First-principles data

* NbWS$_3$Te (Pmm2), antimony on the tungsten site (Sb$_{\mathrm{W}}$) (10-fold site), 1 in 4: LDA density of states N(E) averaged over approximately E$_F$ ± 0.4 eV 0.405 states/eV per atom
* Zr$_3$V$_2$C$_5$ (R$\bar{3}$m), neutral vacancy on the carbon sublattice (v$_{\mathrm{C}}$) (next to 6 V), 40-atom cell: PBEsol density of states N(E) averaged over approximately E$_F$ ± 0.4 eV 0.336 states/eV per atom
* SrMg4Pd2 (P42/mnm): HSE06 density of states N(E) averaged over approximately E$_F$ ± 0.4 eV 0.361 states/eV per atom
* Ti$_3$CuGa$_3$ (C2/m), neutral vacancy on the gallium sublattice (V$_{\mathrm{Ga}}$) (next to 4 Ga and 7 Ti), 42-atom cell: HSE06 density of states N(E) averaged over approximately E$_F$ ± 0.4 eV 0.504 states/eV per atom